formula & functional & ΔS$_{r}$(T = 298 K, P = 1 bar) [J/(mol K)] & ZPE contribution to the enthalpy of reaction [kJ/mol] \\
\hline
gas-phase abstraction reaction of O atoms with SiCl(CH$_{3}$)$_{3}$ to give SiCl(CH$_{2}$)(CH$_{3}$)$_{2}$ and OH & ωB97X-D3(BJ) & 40.4 & -13.7 \\
gas-phase ligand exchange Hf(N(CH3)2)4 + AlCl3 → Hf(N(CH3)2)3Cl + Al(N(CH3)2)Cl2 & ωB97X-D3(BJ) & -2.6 & 6.1 \\